Calculated properties

HSE06 predicts that Cl on O's site in amorphous In-Ga-Zn oxide (In:Ga:Zn = 1:1:4) (at an O site originally bonded to Ga at 1.82 Å, Zn at 1.90 Å, Zn at 1.94 Å) (remark: a learned potential made the glass; not checked against measurements; one site in one model) has a ΔE_rxn of O vacancy filling (½Cl2 reference, charge 0 → +1, E_F = E_C, negative when favored) of -1.95 eV and a ΔE_rxn of O vacancy filling (½Cl2 reference, charge +2 → +1, E_F = E_C, negative when favored) of -2.58 eV. r²SCAN predicts that amorphous indium zinc oxide (1:2 In:Zn) with one O replaced by F (on a fourfold-coordinated O site with Zn (1.92, 1.99, 2.06 Å) and In (2.28 Å) neighbors in the pristine host) (remark: a learned potential made the glass; not checked against measurements; one site in one model; includes a lasting rearrangement of the glass) has a ΔE_rxn of O vacancy filling (½F2 reference, charge 0 → +1, E_F = E_C, negative when favored) of -4.89 eV and a ΔE_rxn of O vacancy filling (½F2 reference, charge +2 → +1, E_F = E_C, negative when favored) of -4.12 eV. DD-PBE0 gives substitutional F at the O site in amorphous InGaZnO4 quenched at 3 K/ps (O site, original bond lengths 1.84 Å (Ga), 2.06 Å (In), 2.12 Å (In)) (remark: a learned potential made the glass; not checked against measurements; one site in one model) a ΔE_rxn of O vacancy filling (½F2 reference, charge 0 → +1, E_F = E_C, negative when favored) of -3.87 eV and a ΔE_rxn of O vacancy filling (½F2 reference, charge +2 → +1, E_F = E_C, negative when favored) of -4.81 eV. HSE06 predicts that substitutional N at the O site in a-InGaZnO with In:Ga:Zn = 4:2:3 (site-averaged) (remark: a learned potential made the glass; not checked against measurements, and a related check on crystals missed; the sites that gave a value needn't be typical) has a ΔE_rxn of O vacancy filling (½N2 reference, charge +2 → -1, E_F = E_C, negative when favored) of 0.63 eV. r²SCAN predicts that substitutional N at the O site in a-InGaZnO with In:Ga:Zn = 3:1:1 (site: O, original bond lengths: O–Zn 2.00 and 2.06 Å, O–In 2.12 and 2.21 Å) (remark: a learned potential made the glass; not checked against measurements, and a related check on crystals missed; one site in one model) has a ΔE_rxn of O vacancy filling (½N2 reference, charge 0 → -1, E_F = E_C, negative when favored) of 0.38 eV and a ΔE_rxn of O vacancy filling (½N2 reference, charge +2 → -1, E_F = E_C, negative when favored) of 1.17 eV. DD-PBE0 predicts that amorphous indium zinc oxide (1:1 In:Zn) with one O replaced by F (fourfold oxygen site, bonds of 1.93, 1.95 and 2.18 Å to Zn and 2.05 Å to In before defect formation) (remark: a learned potential made the glass; not checked against measurements; one site in one model) has a ΔE_rxn of O vacancy filling (½F2 reference, charge 0 → +1, E_F = E_C, negative when favored) of -3.85 eV and a ΔE_rxn of O vacancy filling (½F2 reference, charge +2 → +1, E_F = E_C, negative when favored) of -4.02 eV. DD-PBE0 gives F on O's site in amorphous In-Zn oxide (In:Zn = 1:5) (at an O site originally bonded to Zn at 2.02 Å, Zn at 2.04 Å, Zn at 2.05 Å, In at 2.30 Å) (remark: a learned potential made the glass; not checked against measurements; one site in one model) a ΔE_rxn of O vacancy filling (½F2 reference, charge 0 → +1, E_F = E_C, negative when favored) of -4.46 eV and a ΔE_rxn of O vacancy filling (½F2 reference, charge +2 → +1, E_F = E_C, negative when favored) of -4.90 eV. HSE06 (relaxed in HSE06) gives substitutional N at the O site in a-InGaZnO with In:Ga:Zn = 1:4:1 (in place of an O atom that had two Ga neighbors at 1.87 and 2.10 Å and one In neighbor at 2.18 Å) (remark: a learned potential made the glass; not checked against measurements, and a related check on crystals missed; one site in one model) a ΔE_rxn of O vacancy filling (½N2 reference, charge 0 → -1, E_F = E_C, negative when favored) of 0.26 eV and a ΔE_rxn of O vacancy filling (½N2 reference, charge +2 → -1, E_F = E_C, negative when favored) of 0.75 eV. HSE06 gives amorphous gallium zinc oxide (1:5 Ga:Zn) with one O replaced by F (at an O site with original Zn–O bond lengths of 1.96, 2.00, 2.02 and 2.03 Å) (remark: a learned potential made the glass; not checked against measurements; one site in one model) a ΔE_rxn of O vacancy filling (½F2 reference, charge 0 → +1, E_F = E_C, negative when favored) of -3.87 eV and a ΔE_rxn of O vacancy filling (½F2 reference, charge +2 → +1, E_F = E_C, negative when favored) of -5.08 eV. DD-PBE0 predicts that amorphous indium gallium oxide (1:5 In:Ga) with one O replaced by Cl (on a threefold-coordinated O site with Ga neighbors at 1.83, 1.95 and 1.95 Å in the pristine host) (remark: a learned potential made the glass; not checked against measurements; one site in one model) has a ΔE_rxn of O vacancy filling (½Cl2 reference, charge 0 → +1, E_F = E_C, negative when favored) of -1.78 eV and a ΔE_rxn of O vacancy filling (½Cl2 reference, charge +2 → +1, E_F = E_C, negative when favored) of -2.70 eV. HSE06 predicts that amorphous gallium zinc oxide (2:1 Ga:Zn) with one O replaced by F (in place of an O atom that had two Ga neighbors at 1.82 and 1.84 Å and one Zn neighbor at 1.95 Å) (remark: a learned potential made the glass; not checked against measurements; one site in one model; includes a lasting rearrangement of the glass) has a ΔE_rxn of O vacancy filling (½F2 reference, charge 0 → +1, E_F = E_C, negative when favored) of -3.98 eV and a ΔE_rxn of O vacancy filling (½F2 reference, charge +2 → +1, E_F = E_C, negative when favored) of -5.15 eV. r²SCAN predicts that substitutional N at the O site in a-InGaZnO with In:Ga:Zn = 3:1:2 (at an O site with original In–O bond lengths of 2.08, 2.16, 2.20 and 2.28 Å) (remark: a learned potential made the glass; not checked against measurements, and a related check on crystals missed; one site in one model) has a ΔE_rxn of O vacancy filling (½N2 reference, charge 0 → -1, E_F = E_C, negative when favored) of 0.33 eV and a ΔE_rxn of O vacancy filling (½N2 reference, charge +2 → -1, E_F = E_C, negative when favored) of 0.16 eV. HSE06 gives amorphous indium zinc oxide (5:1 In:Zn) with one O replaced by Cl (O site, original bond lengths 1.90 Å (Zn), 2.09 Å (In), 2.22 Å (In)) (remark: a learned potential made the glass; not checked against measurements; one site in one model) a ΔE_rxn of O vacancy filling (½Cl2 reference, charge 0 → +1, E_F = E_C, negative when favored) of -3.75 eV and a ΔE_rxn of O vacancy filling (½Cl2 reference, charge +2 → +1, E_F = E_C, negative when favored) of -0.74 eV. HSE06 (relaxed in HSE06) gives amorphous indium zinc oxide (1:3 In:Zn) with one O replaced by F (at an O site with original Zn–O bond lengths of 1.96, 1.96, 2.00 and 2.05 Å) (remark: a learned potential made the glass; not checked against measurements; one site in one model) a ΔE_rxn of O vacancy filling (½F2 reference, charge 0 → +1, E_F = E_C, negative when favored) of -4.84 eV and a ΔE_rxn of O vacancy filling (½F2 reference, charge +2 → +1, E_F = E_C, negative when favored) of -4.90 eV. r²SCAN gives F on O's site in amorphous In-Ga-Zn oxide (In:Ga:Zn = 4:1:1) (at an O site originally bonded to In at 2.07 Å, In at 2.10 Å, In at 2.23 Å) (remark: a learned potential made the glass; not checked against measurements; one site in one model) a ΔE_rxn of O vacancy filling (½F2 reference, charge 0 → +1, E_F = E_C, negative when favored) of -5.21 eV and a ΔE_rxn of O vacancy filling (½F2 reference, charge +2 → +1, E_F = E_C, negative when favored) of -4.31 eV. DD-PBE0 gives substitutional F at the O site in a-InGaZnO with In:Ga:Zn = 1:3:6 (in place of an O atom that had two Ga neighbors at 1.82 and 1.90 Å and one Zn neighbor at 2.02 Å) (remark: a learned potential made the glass; not checked against measurements; one site in one model) a ΔE_rxn of O vacancy filling (½F2 reference, charge 0 → +1, E_F = E_C, negative when favored) of -3.77 eV and a ΔE_rxn of O vacancy filling (½F2 reference, charge +2 → +1, E_F = E_C, negative when favored) of -5.30 eV. HSE06 (relaxed in HSE06) gives amorphous indium gallium oxide (1:1 In:Ga) with one O replaced by N (O site, original bond lengths 1.83 Å (Ga), 2.11 Å (In), 2.16 Å (In)) (remark: a learned potential made the glass; not checked against measurements, and a related check on crystals missed; one site in one model) a ΔE_rxn of O vacancy filling (½N2 reference, charge 0 → -1, E_F = E_C, negative when favored) of -0.12 eV and a ΔE_rxn of O vacancy filling (½N2 reference, charge +2 → -1, E_F = E_C, negative when favored) of -0.98 eV. r²SCAN gives substitutional F at the O site in a-InGaZnO with In:Ga:Zn = 3:2:1 (site: O, original bond lengths: O–Ga 1.88 and 1.89 Å, O–In 2.25 and 2.29 Å) (remark: a learned potential made the glass; not checked against measurements; one site in one model) a ΔE_rxn of O vacancy filling (½F2 reference, charge 0 → +1, E_F = E_C, negative when favored) of -4.60 eV and a ΔE_rxn of O vacancy filling (½F2 reference, charge +2 → +1, E_F = E_C, negative when favored) of -4.68 eV. HISS gives amorphous indium gallium oxide (3:1 In:Ga) with one O replaced by N (where the host O had one 1.95 Å bond to Ga and three bonds to In of 2.14, 2.26 and 2.45 Å) (remark: a learned potential made the glass; not checked against measurements, and a related check on crystals missed; one site in one model) a ΔE_rxn of O vacancy filling (½N2 reference, charge 0 → -1, E_F = E_C, negative when favored) of -0.16 eV and a ΔE_rxn of O vacancy filling (½N2 reference, charge +2 → -1, E_F = E_C, negative when favored) of -0.28 eV. r²SCAN predicts that substitutional N at the O site in a-InGaZnO with In:Ga:Zn = 2:1:3 (O site, original bond lengths 1.89 Å (Zn), 2.05 Å (In), 2.12 Å (In)) (remark: a learned potential made the glass; not checked against measurements, and a related check on crystals missed; one site in one model) has a ΔE_rxn of O vacancy filling (½N2 reference, charge 0 → -1, E_F = E_C, negative when favored) of 1.51 eV and a ΔE_rxn of O vacancy filling (½N2 reference, charge +2 → -1, E_F = E_C, negative when favored) of 2.18 eV. HISS gives amorphous gallium zinc oxide (1:1 Ga:Zn) with one O replaced by F (O site, original bond lengths 1.80 Å (Ga), 1.85 Å (Zn), 1.96 Å (Zn)) (remark: a learned potential made the glass; not checked against measurements; one site in one model; includes a lasting rearrangement of the glass) a ΔE_rxn of O vacancy filling (½F2 reference, charge 0 → +1, E_F = E_C, negative when favored) of -3.26 eV and a ΔE_rxn of O vacancy filling (½F2 reference, charge +2 → +1, E_F = E_C, negative when favored) of -5.54 eV. HSE06 predicts that substitutional F at the O site in a-InGaZnO with In:Ga:Zn = 2:3:1 (site: O, original bond lengths: O–Ga 1.94 and 2.06 Å, O–In 2.23 and 2.37 Å) (remark: a learned potential made the glass; not checked against measurements; one site in one model) has a ΔE_rxn of O vacancy filling (½F2 reference, charge 0 → +1, E_F = E_C, negative when favored) of -4.77 eV and a ΔE_rxn of O vacancy filling (½F2 reference, charge +2 → +1, E_F = E_C, negative when favored) of -4.71 eV. DD-PBE0 predicts that substitutional N at the O site in a-InGaZnO with In:Ga:Zn = 1:1:2 (site-averaged) (remark: a learned potential made the glass; not checked against measurements, and a related check on crystals missed) has a ΔE_rxn of O vacancy filling (½N2 reference, charge 0 → -1, E_F = E_C, negative when favored) of -0.19 eV and a ΔE_rxn of O vacancy filling (½N2 reference, charge +2 → -1, E_F = E_C, negative when favored) of -1.49 eV. DD-PBE0 gives F on O's site in amorphous In-Ga-Zn oxide (In:Ga:Zn = 1:2:1) (at an O site originally bonded to Ga at 1.84 Å, Zn at 1.92 Å, In at 2.10 Å) (remark: a learned potential made the glass; not checked against measurements; one site in one model) a ΔE_rxn of O vacancy filling (½F2 reference, charge 0 → +1, E_F = E_C, negative when favored) of -4.06 eV and a ΔE_rxn of O vacancy filling (½F2 reference, charge +2 → +1, E_F = E_C, negative when favored) of -4.96 eV. HSE06 predicts that F on O's site in amorphous In-Ga oxide (In:Ga = 1:2) (at an O site originally bonded to Ga at 1.82 Å, In at 2.10 Å, In at 2.21 Å) (remark: a learned potential made the glass; not checked against measurements; one site in one model) has a ΔE_rxn of O vacancy filling (½F2 reference, charge 0 → +1, E_F = E_C, negative when favored) of -4.24 eV and a ΔE_rxn of O vacancy filling (½F2 reference, charge +2 → +1, E_F = E_C, negative when favored) of -4.88 eV. HISS predicts that substitutional F at the O site in amorphous Ga2O3 (on a threefold-coordinated O site with Ga neighbors at 1.81, 1.87 and 1.92 Å in the pristine host) (remark: a learned potential made the glass; not checked against measurements; one site in one model) has a ΔE_rxn of O vacancy filling (½F2 reference, charge 0 → +1, E_F = E_C, negative when favored) of -3.65 eV and a ΔE_rxn of O vacancy filling (½F2 reference, charge +2 → +1, E_F = E_C, negative when favored) of -5.36 eV. r²SCAN predicts that substitutional N at the O site in a-InGaZnO with In:Ga:Zn = 5:1:3 (where the host O had one 2.06 Å bond to Zn and three bonds to In of 2.09, 2.12 and 2.46 Å) (remark: a learned potential made the glass; not checked against measurements, and a related check on crystals missed; one site in one model) has a ΔE_rxn of O vacancy filling (½N2 reference, charge 0 → -1, E_F = E_C, negative when favored) of 1.11 eV. HSE06 (relaxed in HSE06) gives substitutional F at the O site in a-InGaZnO with In:Ga:Zn = 5:1:6 (site: O, original bond lengths: O–Zn 2.02 and 2.03 Å, O–In 2.17 and 2.19 Å) (remark: a learned potential made the glass; not checked against measurements; one site in one model) a ΔE_rxn of O vacancy filling (½F2 reference, charge 0 → +1, E_F = E_C, negative when favored) of -4.52 eV and a ΔE_rxn of O vacancy filling (½F2 reference, charge +2 → +1, E_F = E_C, negative when favored) of -4.14 eV. HSE06 (relaxed in HSE06) gives substitutional F at the O site in amorphous In2O3 (at an O site with original In–O bond lengths of 2.12, 2.12, 2.18 and 2.25 Å) (remark: a learned potential made the glass; not checked against measurements; one site in one model) a ΔE_rxn of O vacancy filling (½F2 reference, charge 0 → +1, E_F = E_C, negative when favored) of -4.79 eV and a ΔE_rxn of O vacancy filling (½F2 reference, charge +2 → +1, E_F = E_C, negative when favored) of -4.18 eV. HSE06 predicts that N on O's site in amorphous In-Ga-Zn oxide (In:Ga:Zn = 2:1:2) (mean over sites) (remark: a learned potential made the glass; not checked against measurements, and a related check on crystals missed) has a ΔE_rxn of O vacancy filling (½N2 reference, charge 0 → -1, E_F = E_C, negative when favored) of 0.40 eV and a ΔE_rxn of O vacancy filling (½N2 reference, charge +2 → -1, E_F = E_C, negative when favored) of 0.56 eV. r²SCAN predicts that substitutional F at the O site in a-InGaZnO with In:Ga:Zn = 1:3:2 (in place of an O atom that had two Ga neighbors at 1.84 and 1.85 Å and one Zn neighbor at 1.99 Å) (remark: a learned potential made the glass; not checked against measurements; one site in one model) has a ΔE_rxn of O vacancy filling (½F2 reference, charge 0 → +1, E_F = E_C, negative when favored) of -4.08 eV and a ΔE_rxn of O vacancy filling (½F2 reference, charge +2 → +1, E_F = E_C, negative when favored) of -4.37 eV. r²SCAN gives F on O's site in amorphous In-Zn oxide (In:Zn = 2:1) (at an O site originally bonded to In at 2.10 Å, In at 2.18 Å, In at 2.26 Å, In at 2.26 Å) (remark: a learned potential made the glass; not checked against measurements; one site in one model) a ΔE_rxn of O vacancy filling (½F2 reference, charge 0 → +1, E_F = E_C, negative when favored) of -5.31 eV and a ΔE_rxn of O vacancy filling (½F2 reference, charge +2 → +1, E_F = E_C, negative when favored) of -4.11 eV.